| formula | system | theory | remark | SD of the complete ESR hyperfine pattern from In, Ga and H (11-site average) [mT] | minimum standard deviation of the full EPR spectrum due to In, Ga and H hyperfine coupling among 11 sites [mT] | greatest overall electron spin resonance rms line width due to In, Ga and H hyperfine structure among 11 sites [mT] | 1σ spread over 11 sites in the rms width of the full EPR spectrum due to In, Ga and H hyperfine splittings [mT] |
|---|---|---|---|---|---|---|---|
| amorphous InGaZnO4 (cooled at 270 K/ps) | O vacancy holding one H (charge 0; with one electron trapped on metals) | LAK on r2SCAN geometries | not checked against measurements; a learned potential made the glass; such forms are almost never the stable ones; some sites may ionize in a larger cell; some sites aren't minima in HSE06 | 446.5 | 103.3 | 757.4 | 221.1 |